First-principles data

* cubic Ti4GeC3 in P-43m: r2SCAN+rVV10 volume 15.3 Å³/atom